First-principles data

Crystal & Symmetry & Case & Method & Cell volume per atom [A^3/atom] \\
\hline
HfMoN$_4$Ti$_2$ & P3m1, #156 & at 6 GPa & vdW-DF-cx & 9.9 \\